* orthorhombic ZrO$_{2}$ in #29, Se$_{O}$ defect, site 4a, local environment Zr: 3, O: 1, mean bond length at the site 2.23 Å: r2SCAN meta-GGA (remark: this charge state isn't settled) Se–Zr nearest-neighbour bond length for charge -2 2.47 Å, displacement of Se from the lattice site in charge state -2 0.44 Å, Se–Zr nearest-neighbour bond length for charge -4 2.47 Å, displacement of Se from the lattice site in charge state -4 0.44 Å
* orthorhombic TiSi$_{2}$ in #70, W$_{Si}$ defect, a < b < c: RPBE (remark: not checked against measurements) ΔE$_{f}$ relative to the most stable W site (Ti-rich limit set by E$_{f}$ = 0 for a native defect) 0.54 eV, ΔE$_{f}$ relative to the most stable W site (Si-rich limit set by E$_{f}$ = 0 for a native defect) 5.59 eV, formation energy relative to the most stable W site, at the midpoint of the chemical potential range 3.06 eV
* gaseous Sn(SMe)4⁻, doublet, anion of: tetrakis(methanethiolato)tin: ωB97X-D3(BJ) shortest centre–ligand Sn–S bond distance 2.451 Å, maximum Sn–S distance (central atom to ligand) 2.566 Å, narrowest S–Sn–S angle 92 deg, widest S–Sn–S angle 162 deg
* α-cristobalite SiO2(101) with 4.9 single silanols per nm², reaction O-SiH2(NHtBu)* + NH3 → O-SiH2(NH2)* + tBuNH2 (co-reactant's ligand exchange; following O-H* + SiH2(NHtBu)2 → O-SiH2(NHtBu)* + tBuNH2; the grafted Si is bonded to one O of the surface), 1.63 nm² cell: transition-state theory on r2SCAN+rVV10 (remark: this method missed its lab check on barriers; a higher saddle may lie on the way; a lower path may exist; the products lie above the transition state) log10 of the number of barrier crossings per second per free site from the gas at 1 Torr, 100 °C -1.7, log10 of the number of barrier crossings per second per free site from the gas at 1 Torr, 200 °C -1.1, log10 of the number of barrier crossings per second per free site from the gas at 1 Torr, 300 °C -0.7, log10 of the number of barrier crossings per second per free site from the gas at 1 Torr, 400 °C -0.5, base-10 logarithm of the rate constant (s⁻¹) at 100 °C, with the adsorbed state as the initial state 0.6, base-10 logarithm of the rate constant (s⁻¹) at 200 °C, with the adsorbed state as the initial state 2.9
* reaction Ir(acac)3* → Ir(CH3C(O)CC(CH3)O)(acac)2* + H* on Ir(111) precovered with 15.5 Si per nm², 1.61 nm² cell, acac: acetylacetonate: RPBE//rev-vdW-DF2 (remark: this method puts whole depositions too far uphill; an adsorbed state may be short-lived) reaction energy for separately adsorbed reactants and products 1.28 eV
* Cl/Si(100)-(2×1) (1 ML, one Cl per dimer atom), surface Si atom (bonded to 3 Si, and to C of the adsorbate; 1.9 Å below the adsorbate-free surface's top heavy atom) beside reacted HfCp2Me2 (split into C11H13ClHf (with Cl from the slab, with no bond to the surface) and CH3 (on Si)), surface coverage 0.85 nm⁻²: r2SCAN on r2SCAN+rVV10 geometries (remark: other products may be lower) atoms-in-molecules (AIM) charge on Si in the ground state 0.92 e, Bader charge of Si with the core hole (hole charge included) -0.63 e
* amorphous-phase InGaZnO$_{4}$, O atom (bonded to 1 In, 1 Ga and 2 Zn; 3.50 Å from the defect) at interstitial H (charge -1; as a hydroxyl; nearest metals Ga at 2.4 Å, Ga at 2.5 Å, Zn at 2.8 Å, Ga at 2.9 Å and Ga at 3.1 Å): HSE06 on r2SCAN geometries (remark: such values missed their lab check; a learned potential made the glass; metals trap two of the electrons, and in HSE06 such forms are almost never as stable as charge +1) ¹⁷O C_Q -3.03 MHz
* amorphous Ga-Zn-O with Ga:Zn = 2:1, O vacancy (charge +1; the missing O was bonded to 2 Ga and 1 Zn; nearest metals Ga at 1.4 Å, Ga at 1.8 Å, Zn at 2.6 Å, Ga at 3.5 Å and Zn at 3.6 Å): HSE06 on r2SCAN geometries (remark: not checked against measurements; a learned potential made the glass; this form is never the stable one in HSE06) root-mean-square width of the entire electron spin resonance spectrum arising from indium, gallium and hydrogen hyperfine interactions 53.2 mT, standard deviation of the full EPR spectrum due to In, Ga and H hyperfine splittings excluding the largest-contributing nucleus 36.5 mT, spin delocalization (participation ratio, fraction of the ~170-atom cell) 0.044
* Al3Lu in Pm-3m, Al on Lu's site: PBEsol + defect scattering theory (remark: not checked against measurements) specific residual resistivity (dilute limit) 10.7 μΩ cm per at.%
* amorphous In-Ga-O with In:Ga = 3:1, Ga atom (bonded to 5 O at 1.83 to 2.21 Å), undefected host, quenched structure no. 4: HSE06 on r2SCAN geometries (remark: such values missed their lab check; a learned potential made the glass) quadrupole interaction constant C_Q of the ⁷¹Ga nucleus -20.0 MHz
* the gas-phase reaction Si(OCH3)3(CH2CH2CH3) + Si(O)(OSiH3)2 → Si(OCH3)(OSiH3)2(OSi(OCH3)2(CH2CH2CH3)), second reactant: a molecular model of a silanone, which is an Si=O; surface modeled: silica: PW6B95-D3(BJ)//ωB97X-D3(BJ) (remark: not checked against measurements) enthalpy change from reactants to products at 298 K -336.4 kJ/mol
* reactant complex of the gas-phase oxidative addition Rh(acac) + NH3 → RhH(acac)(NH2), triplet; acac: acetylacetonate: PW6B95-D3(BJ)//ωB97X-D3(BJ) (remark: not checked against measurements; a ground state's spin is unsure) enthalpy change from the free reactants at 298 K -103.8 kJ/mol
* gas-phase reaction AlH2I → AlH + HI: ωB97M-V//PBE0-D3(BJ) (remark: not checked against measurements) reaction enthalpy change, ΔH$_{rxn}$ (298 K) 256.1 kJ/mol, reaction Gibbs free energy at 298 K and 1 bar 220 kJ/mol, reaction Gibbs free energy at 500 K and 1 bar 195 kJ/mol, reaction Gibbs free energy at 700 K and 1 bar 171 kJ/mol
* Si vacancy near the SiO$_{2}$/Si(001) interface (model 3), site with 4 bonded Si neighbours, 2.0 Å into Si from interface 2: HSE06 hybrid DFT (remark: one site in one model; the defect moves or rebonds away from this site) net spin moment, q = 0 0.00 Bohr magnetons, shortest Si-Si distance across the vacancy in charge state 0 2.39 Å
* monoclinic HfO$_{2}$, As$_{O}$ defect, 4-coordinate O site, mean O–Hf bond length 2.20 Å, spin-only moments 1 μB (charge +4) and 0 μB (charge +3): HISS (remark: it has rearranged away from the named sites; one charge is never the lowest (negative U); an unsure charge correction; the host also self-traps holes; such values missed their lab check) emission linewidth at 0 K for hole capture by the +3 charge state 0.49 eV
* AlH(N(CH$_{3}$)$_{3}$)(ads) → AlH(ads) + N(CH$_{3}$)$_{3}$(ads) on CoAl(110) (Al/Co-terminated): harmonic transition-state theory on r2SCAN+rVV10//rev-vdW-DF2 (remark: the same calculation in rev-vdW-DF2 missed its lab check on barriers; the slab's lower magnetic state isn't used; further bonds break past the saddle) log10 of the rate constant of the forward reaction in s⁻¹ at 200 °C -0.9, log10 of the rate constant of the forward reaction in s⁻¹ at 300 °C 1.8, log10 of the rate constant of the forward reaction in s⁻¹ at 400 °C 3.7, log₁₀(k_−1/s⁻¹), reverse step, per site with θ = 1 for each reacting adsorbate, T = 300 °C 8.7